First-principles data

When orthorhombic In2Ag3Au3Sb2 [Pmm2, no. 25] (1/1 SL) is calculated with r2SCAN meta-GGA, the mean atomic volume is 21 A^3/atom.
We ran r2SCAN-L on TaRh2Ni [Amm2] (remark: doubtful: it includes the strain energy of another functional's geometry) and found that its formation enthalpy is -0.5 eV atom⁻¹.
When cubic Fe6SiGe [Pm-3, no. 200] (1/1 SL) is calculated with DFT (PBEsol), the total magnetic moment per atom is 1.6 μ_B/atom.
We ran r2SCAN+rVV10 on monoclinic HfTaTe2Se2 [Cm, no. 8] and found that its mass density is 8.200 g/cc, its average nearest-neighbor distance is 2.683 Å, its lattice parameter a is 14.59 Å, its b is 3.706 Å, its c lattice constant is 6.444 Å and its ∠(a, c) of the conventional cell is 116.1 deg.
We ran HSE06 hybrid DFT on AgLaPdPtAl2 [P2/m] (1 + 1 superlattice) and found that its formation enthalpy is -0.9 eV atom⁻¹.
We ran PET-OMat-S (machine-learned potential) on orthorhombic FePd5 [Cmmm, no. 65] and found that its polycrystalline shear modulus in the Voigt-Reuss-Hill approximation is 58.84 GPa, its Hill Young's modulus EH is 154.9 GPa, its ω_max(Γ) of the simulation cell is 208.1 cm-1, its ν (Hill average) is 0.317, its longitudinal sound velocity vl (polycrystalline) is 4.478 km/s and its shear sound speed (polycrystalline) is 2.319 km/s.
When orthorhombic AgCu [Cmmm, no. 65] is calculated with EAM (force field), the mean atomic volume is 15 A^3/atom.
When cubic Ti2C [Fd-3m, no. 227] is calculated with DFT-LDA, the mean density of states in a window of roughly ±0.4 eV centred on EF is 0.550 states/eV per atom.
We ran DFT (PBEsol) on tetragonal Pt3Rh3Mg4In2 [P4/mmm, no. 123] (1/1 SL) and found that its incompressibility is 142 GPa.
We ran PET-OMat-S+D3(BJ) (machine-learned potential) on CsLuTe2 [R-3m] and found that its formation enthalpy is -1.3 eV atom⁻¹.
When trigonal Ag2Au [P-3m1, no. 164] is calculated with HSEsol, the calculated energy band gap is 0.0 eV.
When trigonal Sr3Ca3Sn2O [P3m1, no. 156] (1/1 SL) is calculated with DFT (PBEsol), the Debye temperature from elastic wave velocities is 252.1 K.
We ran TM on AmOCl [P4/nmm] and found that its total magnetic moment per atom is 2.0 μ_B/atom.
When monoclinic SrSbO2Cl [P21/m, no. 11] is calculated with optB88-vdW, the effective mass of electrons is 0.93 m₀.
We ran AM05 on Cu2AlGaO4 [P2/c] (2 + 2 superlattice) and found that its effective mass of electrons is 0.57 m₀.
We ran PBEsol+DMFT on hexagonal Ni2B [P63/mmc, no. 194] and found that its largest persistent d-electron local moment in the paramagnet is 0.065 μB, its largest instantaneous d-electron local moment is 1.041 μB and its ratio of the quasiparticle effective mass to the band mass is 1.291.
When orthorhombic MgAsP [C222, no. 21] (2/2 SL) is calculated with DFT (PBEsol), the mean atomic volume is 22 A^3/atom.
We ran TASK on CdHgMg4S2Te3Se [Cm] (1 + 1 superlattice) and found that its effective mass of electrons is 0.22 m₀.
We ran LC-ωPBE on tetragonal Li2Nb2FeRuPb2 [P-4m2, no. 115] (1/1 SL) (remark: doubtful: differences from other cells or methods may come from unequal k-meshes, smearings or other settings) and found that its calculated energy band gap is 5.2 eV.
We ran DFT (PBEsol) on monoclinic Cs2Au2TeSe [C2/m, no. 12] (2/2 SL) and found that its harmonic average of the effective mass of holes over crystal directions is 0.673 m₀.
We ran r2SCAN+D3(BJ) on trigonal HfZrSe2Te2 [P-3m1, no. 164] (2/2 SL) and found that its formation enthalpy is -1.3 eV atom⁻¹.
When hexagonal Ba2PtCuBiSb [P-6m2, no. 187] (1/1 SL) is calculated with MGGAC, the mean density of states in a window of roughly ±0.4 eV centred on EF is 0.303 states/eV per atom.
We ran r2SCAN meta-GGA on tetragonal MgRu2CoC [P4/mmm, no. 123] and found that its formation enthalpy is 0.0 eV atom⁻¹.
We ran GFN1-xTB (tight binding) on Ga4P2SbAs [Cm] (1 + 1 superlattice) and found that its mean atomic volume is 24 A^3/atom.
We ran DFT (PBEsol) on Ba3PtPd4Au4 [C2/m] (1 + 1 superlattice) and found that its mean atomic volume is 21 A^3/atom.
When TaSe2 [R-3m] is calculated with MS-B86bl, the mean density of states in a window of roughly ±0.4 eV centred on EF is 0.475 states/eV per atom.
We ran r2SCAN meta-GGA on orthorhombic Mo2CoCu [Pmm2, no. 25] and found that its formation enthalpy is 0.2 eV atom⁻¹.
When K2ScInO4 [P-3m1] (1 + 1 superlattice) is calculated with HSE06 hybrid DFT, the formation enthalpy is -2.3 eV atom⁻¹.
We ran MACE-MPA-0 (machine-learned potential) on rhombohedral Ti2Ru3Bi2 [R3m, no. 160] and found that its formation enthalpy is -0.2 eV atom⁻¹.
We ran r2SCAN meta-GGA on tetragonal Ta2WMn [P4/mmm, no. 123] and found that its mean density of states in a window of roughly ±0.4 eV centred on EF is 0.533 states/eV per atom.
We ran DFT-LDA on a sheet of MgSnSi2O6 (remark: doubtful) and found that its EA is 1.2 eV.
We ran PET-MAD-S 1.6 (machine-learned potential) on Ba2HFI2 [P21/m] (2 + 2 superlattice) and found that its mean atomic volume is 29 A^3/atom.